CuMnTe2 in P-4m2, neutral Cu self-interstitial (Cu_i), pure-element reservoirs, 32-atom supercell by PBEsol -> formation energy -0.1 eV
In2S4Sc in Imma, neutral Sc self-interstitial (Sc_i), pure-element reservoirs, 28-atom supercell by r2SCAN+SOC (remark: doubtful: it includes the strain energy of another functional's geometry) -> formation energy -2.5 eV
Ag4GeHg2S2SiTe6 in Cm by HSE06 -> density 6.089 g/cm³, mean distance to the nearest neighbour 2.484 Å, lattice constant a 12.12 Å, lattice constant b 8.719 Å, lattice constant c 9.102 Å, β of the conventional cell 91.67 °
AlNiRu2Ti2 in P3m1, neutral Ru-site vacancy (V_Ru) (next to 3 Al, 3 Ni, 3 Ru and 5 Ti), pure-element reservoirs, 36-atom supercell by r2SCAN+rVV10+SOC (remark: doubtful: it includes the strain energy of another functional's geometry) -> formation energy 1.7 eV
B3 magnesium selenide by HSE06 -> theoretical widest gap near the Fermi level 3.604 eV, theoretical gap between filled and empty levels 3.604 eV [observed: band gap = 4.0 eV (zincblende)]
AuGa2Pd5Sr2 in P4mm by PBEsol -> formation energy -0.6 eV per atom
Al7Co3MoTa in P1 by PBEsol -> density of states within about 0.4 eV of the Fermi level 0.720 states/eV per atom
MoNiP in Pnma, (110) facet, slab thickness = 9.2 Å by r2SCAN -> work function 4.5 eV